DFT results

Q: What does r2SCAN give for the (01-12) face of Mg3WO6 (space group No. 148)?
A: The adsorption energy of whole H2 in r2SCAN is -0.19 eV.